First-principles data

compound	symmetry	system	functional	band gap in PBEsol [eV]
NiHg	Pm-3m	compare: mixture	DFT (PBEsol)	0.00